formula, system, functional, remark, E_vac − E_VBM [eV]
SnSSe, 2D sheet, HSE06@PBE, doubtful, 6.89
tetragonal HfO2(100) surface, 5.3 Å slab, PBEsol, -, 4.65